Calculated properties

## wurtzite AlN (P63mc), Ca on Al's site next to a vacancy of N, charge -1, spin 1/2, about C1 symmetry, nucleus: Al with 3 N at 1.88 to 1.92 Å, with the most spin
r2SCAN on HSE06 geometries results
remark: the isotropic part lacks core polarization
isotropic ²⁷Al HFCC: 397 MHz
b(²⁷Al) = (A∥ − A_iso)/2: 26.9 MHz

## alpha-Al2O3 (R-3c), C on Al's site next to Ga on Al's site, charge +3, spin 1, about C1 symmetry, nucleus: Al with 6 O at 1.82 to 1.99 Å, 1.88 Å from the atom with the most spin
HSE06 results
remark: the isotropic part lacks core polarization
isotropic ²⁷Al HFCC: -12.8 MHz
b(²⁷Al) = (A∥ − A_iso)/2: 0.62 MHz